DFT results

Mo (Im3̄m, No. 229), ordered alloy with gallium at a site fraction x = 1/16 on the molybdenum sublattice, neutral Mo₁₅Ga supercell, space group Pm-3m, uniaxial tension along [100], transverse stresses relaxed; r²SCAN; distance between the Mo-Mo neighbours that the load stretches most (at 0% tensile strain): 3.174 Å; distance between the Mo-Mo neighbours that the load stretches most (at 1% tensile strain): 3.208 Å; distance between the Mo-Mo neighbours that the load stretches most (at 2.5% tensile strain): 3.260 Å; distance between the Mo-Mo neighbours that the load stretches most (at 5% tensile strain): 3.348 Å; distance between the Mo-Mo neighbours that the load stretches most (at 7.5% tensile strain): 3.435 Å; distance between the Mo-Mo neighbours that the load stretches most (at 10% tensile strain): 3.522 Å